Computed values

With LDA (VWN), we obtain for Mo5Nb2Hf (No. 139) a density of states within about 0.2 eV of the Fermi level of 0.706 states/eV per atom. Calculations on InGa2N2As (P3m1) (at 10 GPa) with r2SCAN+D4 yield a density of states within about 0.2 eV of the Fermi level of 0.070 states/eV per atom. Calculations on Ge3SSeTe4 (P3m1) (on the lattice of Hf3SSeTe4) with HISS yield a density of states within about 0.2 eV of the Fermi level of 0.535 states/eV per atom. Calculations on RuLaCa2Sr (No. 123) with LDA yield a density of states within about 0.2 eV of the Fermi level of 0.817 states/eV per atom.